Computed values

ordered SrPd2Sn0.5Ge1.5 (space group P-4m2, no. 115) | r2SCAN | plasma frequency: 4.85 eV | rms Fermi velocity: 6.44 ×10⁵ m/s | resistivity times mean free path: 13.8 ×10⁻¹⁶ Ω m² | lowest plasma frequency: 2.81 eV | highest plasma frequency: 5.60 eV | resistivity times mean free path along best axis: 10.2 ×10⁻¹⁶ Ω m²